DFT results

Within DFT (r2SCAN), a neutral In-on-Y antisite in Y3AgIn5 in P31m (27-atom cell) is found to have an electronic density of states near the Fermi level (within about 0.4 eV) of 0.429 states/eV per atom.
Within PBEsol+D3(BJ), KNaCu2Te2 in #164 (remark: doubtful: it includes the strain energy of another functional's geometry) is found to have a formation energy from the elements of -0.5 eV per atom.
Within DD-RSH-CAM, a neutral manganese self-interstitial in CaMnF6 in #148 (32-atom supercell) (remark: doubtful) is found to have a calculated maximum bandgap in the neighbourhood of the Fermi energy of 3.558 eV.
Within HLE16, Bi2Sb4SeTe8 in #8 is found to have a m_e* of 0.17 m_0.
Within DFT (r2SCAN), Au2Zn3Sn2 in #194 is found to have a length of lattice vector a of 4.488 Å and a unit-cell parameter c of 15.90 Å.
MgCu2SiSe4 in #121 was studied in GAM, where its m_e* equals 0.15 m_0.
Within HISS, a (110) slab of MoO2 in #225 (8.7-Å-thick slab) is found to have an EA of 2.7 eV.
Hf3VCN3 in #38 was studied in DFT (r2SCAN), where its electronic density of states near the Fermi level (within about 0.4 eV) equals 0.258 states/eV per atom, its spin polarisation in the vicinity of the Fermi level equals 13.19 % and its max. atomic spin moment m_s equals 1.589 Bohr magnetons.
A (100) slab of In2AlAsSb2 in #119 (6.6-Å-thick slab) was studied in PBEsol+D3(BJ) (remark: doubtful: it includes the strain energy of another functional's geometry), where its surface formation energy equals 0.8 J/m^2.
Within DFT (PBEsol), a (100) slab of Y2Sc2CSb2 in #139 (8.9-Å-thick slab) is found to have an electron work function of 3.4 eV.
A neutral vacant molybdenum site (site 3 of 3) in NbMo7 in #166 (Mo-rich limit, 32-atom supercell) was studied in DFT-LDA (remark: doubtful: it includes the strain energy of another functional's geometry), where its defect formation energy equals 3.8 eV.
Within DFT (r2SCAN), a neutral vanadium-on-nickel antisite defect in V3Pt4Ni in #47 (32-atom supercell) is found to have an electronic density of states near the Fermi level (within about 0.4 eV) of 0.905 states/eV per atom.
Within PET-OMAD-S (machine-learned potential), a scandium substitutional on hafnium in HfIrCu4 in #216 (on 1 of 4 sublattice sites) is found to have an energy of substitution of 0.1 eV.
Within DFT (r2SCAN), a palladium substitutional on molybdenum in rhombohedral MoB2 (dopant: Pd, 25%) is found to have an electronic density of states near the Fermi level (within about 0.4 eV) of 0.193 states/eV per atom.
Si substituting for As in Ba4AsSe2Cl in P2/m (1 in 4) was studied in DFT-LDA (remark: doubtful: the moment doesn't fit the electron count, so bands are partly filled on this k-mesh), where its net spin magnetic moment per cell equals 0.778 Bohr magnetons and its max. atomic spin moment m_s equals 0.408 Bohr magnetons.
A (100) slab of Ti3CN2 in #129 (4.5-Å-thick slab) was studied in DFT (PBEsol), where its electron work function equals 3.6 eV.